{"formula": "5-layer stack of WS2 in AbA BcB CbC BcB AbA stacking", "case": "stacking listed bottom to top, anions in uppercase", "xc": "LDA", "remark": "not checked against measurements", "out-of-plane distance between the interfacial atomic planes of layers 1 and 2 from the bottom [Å]": 2.941, "out-of-plane distance between the interfacial atomic planes of layers 2 and 3 from the bottom [Å]": 2.948, "out-of-plane distance between the interfacial atomic planes of layers 3 and 4 from the bottom [Å]": 2.948, "out-of-plane distance between the interfacial atomic planes of layers 4 and 5 from the bottom [Å]": 2.941}
{"formula": "6-layer stack of BN in Ab Bc Ca Ab Bc Ca stacking", "case": "stacking listed bottom to top, anions in uppercase", "xc": "r2SCAN+rVV10", "out-of-plane distance between the interfacial atomic planes of layers 1 and 2 from the bottom [Å]": 3.277, "out-of-plane distance between the interfacial atomic planes of layers 2 and 3 from the bottom [Å]": 3.263, "out-of-plane distance between the interfacial atomic planes of layers 3 and 4 from the bottom [Å]": 3.261, "out-of-plane distance between the interfacial atomic planes of layers 4 and 5 from the bottom [Å]": 3.263, "out-of-plane distance between the interfacial atomic planes of layers 5 and 6 from the bottom [Å]": 3.277}
{"formula": "5-layer stack of GaS in AbbA BccB CaaC AbbA BccB stacking", "case": "stacking listed bottom to top, anions in uppercase", "xc": "optB86b-vdW", "remark": "not checked against measurements", "out-of-plane distance between the interfacial atomic planes of layers 1 and 2 from the bottom [Å]": 3.125, "out-of-plane distance between the interfacial atomic planes of layers 2 and 3 from the bottom [Å]": 3.120, "out-of-plane distance between the interfacial atomic planes of layers 3 and 4 from the bottom [Å]": 3.120, "out-of-plane distance between the interfacial atomic planes of layers 4 and 5 from the bottom [Å]": 3.126}
{"formula": "stack of α-In2Se3-type In2S3 (fourfold side up), α-In2Se3-type In2S3 (fourfold side up) and α-In2Se3-type In2S3 (fourfold side down) (bottom to top) in AcBbA BaCcB CaAbC stacking", "case": "stacking listed bottom to top, anions in uppercase", "xc": "optB86b-vdW", "remark": "not checked against measurements; rough, as the gap is nearly or fully closed", "out-of-plane distance between the interfacial atomic planes of layers 1 and 2 from the bottom [Å]": 2.975, "out-of-plane distance between the interfacial atomic planes of layers 2 and 3 from the bottom [Å]": 2.954}
{"formula": "5-layer stack of WSe2 in AbA CaC AcA BaB AbA stacking", "case": "stacking listed bottom to top, anions in uppercase", "xc": "rev-vdW-DF2", "remark": "not checked against measurements", "out-of-plane distance between the interfacial atomic planes of layers 1 and 2 from the bottom [Å]": 3.186, "out-of-plane distance between the interfacial atomic planes of layers 2 and 3 from the bottom [Å]": 3.178, "out-of-plane distance between the interfacial atomic planes of layers 3 and 4 from the bottom [Å]": 3.186, "out-of-plane distance between the interfacial atomic planes of layers 4 and 5 from the bottom [Å]": 3.177}
{"formula": "4-layer stack of InSe in AbbA CaaC BccB CbbC stacking", "case": "stacking listed bottom to top, anions in uppercase", "xc": "optB86b-vdW", "remark": "not checked against measurements", "out-of-plane distance between the interfacial atomic planes of layers 1 and 2 from the bottom [Å]": 3.010, "out-of-plane distance between the interfacial atomic planes of layers 2 and 3 from the bottom [Å]": 3.006, "out-of-plane distance between the interfacial atomic planes of layers 3 and 4 from the bottom [Å]": 3.076}
{"formula": "5-layer stack of GaSe in AbbA CaaC AbbA CaaC AbbA stacking", "case": "stacking listed bottom to top, anions in uppercase", "xc": "optB86b-vdW", "remark": "not checked against measurements", "out-of-plane distance between the interfacial atomic planes of layers 1 and 2 from the bottom [Å]": 3.219, "out-of-plane distance between the interfacial atomic planes of layers 2 and 3 from the bottom [Å]": 3.214, "out-of-plane distance between the interfacial atomic planes of layers 3 and 4 from the bottom [Å]": 3.214, "out-of-plane distance between the interfacial atomic planes of layers 4 and 5 from the bottom [Å]": 3.219}
{"formula": "7-layer stack of H-MoTe2 in AbA BcB CaC AbA BcB CaC AbA stacking", "case": "stacking listed bottom to top, anions in uppercase", "xc": "r2SCAN+rVV10", "out-of-plane distance between the interfacial atomic planes of layers 1 and 2 from the bottom [Å]": 3.570, "out-of-plane distance between the interfacial atomic planes of layers 2 and 3 from the bottom [Å]": 3.561, "out-of-plane distance between the interfacial atomic planes of layers 3 and 4 from the bottom [Å]": 3.558, "out-of-plane distance between the interfacial atomic planes of layers 4 and 5 from the bottom [Å]": 3.558, "out-of-plane distance between the interfacial atomic planes of layers 5 and 6 from the bottom [Å]": 3.560, "out-of-plane distance between the interfacial atomic planes of layers 6 and 7 from the bottom [Å]": 3.570}
{"formula": "a 3-layer stack of MoSe2 in AbA CaC AbA stacking", "case": "sites lettered from the bottom, anions in capitals", "xc": "rev-vdW-DF2", "remark": "not checked against measurements", "out-of-plane distance between the interfacial atomic planes of layers 1 and 2 from the bottom [Å]": 3.158, "out-of-plane distance between the interfacial atomic planes of layers 2 and 3 from the bottom [Å]": 3.158}
{"formula": "trilayer slab of one MoS2 layer beneath two WS2 layers with atomic planes in the sequence AbA CaC AbA", "case": "stacking sequence read from the bottom up, capital letters denote anions, lattice-matched by strain", "xc": "optB86b-vdW", "remark": "not checked against measurements", "out-of-plane distance between the interfacial atomic planes of layers 1 and 2 from the bottom [Å]": 3.051, "out-of-plane distance between the interfacial atomic planes of layers 2 and 3 from the bottom [Å]": 3.071}
{"formula": "trilayer slab of one MoSe2 layer beneath two WSe2 layers with atomic planes in the sequence AbA CaC AbA", "case": "stacking sequence read from the bottom up, capital letters denote anions, lattice-matched by strain", "xc": "rev-vdW-DF2", "remark": "not checked against measurements", "out-of-plane distance between the interfacial atomic planes of layers 1 and 2 from the bottom [Å]": 3.165, "out-of-plane distance between the interfacial atomic planes of layers 2 and 3 from the bottom [Å]": 3.185}
{"formula": "a 4-layer stack of MoS2 in AbA CaC AbA BcB stacking", "case": "sites lettered from the bottom, anions in capitals", "xc": "r2SCAN+rVV10", "out-of-plane distance between the interfacial atomic planes of layers 1 and 2 from the bottom [Å]": 3.103, "out-of-plane distance between the interfacial atomic planes of layers 2 and 3 from the bottom [Å]": 3.096, "out-of-plane distance between the interfacial atomic planes of layers 3 and 4 from the bottom [Å]": 3.103}
{"formula": "stack of α-In2Se3 (fourfold side up), α-In2Se3 (fourfold side down) and α-In2Se3 (fourfold side down) (bottom to top) in AcBbA BaAcB AbBcA stacking", "case": "stacking listed bottom to top, anions in uppercase", "xc": "rev-vdW-DF2", "remark": "not checked against measurements; rough, as the gap is nearly or fully closed", "out-of-plane distance between the interfacial atomic planes of layers 1 and 2 from the bottom [Å]": 3.085, "out-of-plane distance between the interfacial atomic planes of layers 2 and 3 from the bottom [Å]": 2.986}